## orthorhombic BaCdS2 in No. 62, neutral V_Cd, 32-site supercell
HSE06 results
calculated widest gap near the Fermi level: 2.811 eV
calculated gap between filled and empty levels: 0.000 eV

## rhombohedral HfZrTi2N4 in No. 166, neutral V_N (next to 3 Ti and 3 Zr), 32-site supercell
r2SCAN results
density of states within about 0.4 eV of the Fermi level: 0.392 states/eV per atom

## Mg3CdZn4O8 in P3m1, neutral O vacancy (site 6 of 8), 48-atom cell, from the pure elements
MACE-MPA-0 (machine-learned potential) results
defect formation energy: 5.24 eV

## B1 HfC
SOGGA results
density of states within about 0.4 eV of the Fermi level: 0.142 states/eV per atom